Calculated properties

formula	space group	case	theory	result
rhombohedral CaMn(BO3)2	R-3, no. 148	(01-12)-oriented surface, top layer half a plane of O, then B, O, half a plane of O and CaMn, from the bulk band edges	r2SCAN+U	E_vac − E_CBM 5.20 eV
trigonal ordered Sc4.5Al1.5N	P-3m1, no. 164	(10-11)-oriented surface, top layer Sc3Al3, then Sc6N2 and, on the other side, top layer Sc6N2, then Sc3Al3	DFT (r2SCAN)	avg. surface energy γ_s 1.40 J/m^2; mean direction-averaged surface stress (tensile positive) 1.6 N/m